First-principles data

1. Na2NpI6 [R-3]: r2SCAN+rVV10 mean electron effective mass 14.00 electron masses
2. InAl3As4 [P-43m]: DFT-r2SCAN mean electron effective mass 0.47 electron masses
3. Li2TlAsBr6 [R-3]: r2SCAN+rVV10 mean electron effective mass 0.83 electron masses
4. LiScSeS [R3m]: DFT-r2SCAN mean electron effective mass 0.62 electron masses
5. LaY3Te6 [P21/m]: r2SCAN+rVV10 mean electron effective mass 0.78 electron masses
6. Sb2S3 [C2/m]: r2SCAN+rVV10 mean electron effective mass 0.32 electron masses
7. Cs3Sr2PaO6 [C2/m]: DFT-r2SCAN mean electron effective mass 0.69 electron masses
8. NaAuNpSe3 [Cmcm]: r2SCAN+rVV10 mean electron effective mass 4.20 electron masses
9. Bi2ZnTiO6 [P4mm]: DFT-r2SCAN mean electron effective mass 0.40 electron masses
10. C16H16ClNO3 [P21]: r2SCAN+rVV10 mean electron effective mass 9.60 electron masses
11. In2CrF6 [P-1]: r2SCAN+U mean electron effective mass 1.00 electron masses
12. Y2TeO6 [P21/c]: DFT-r2SCAN mean electron effective mass 0.82 electron masses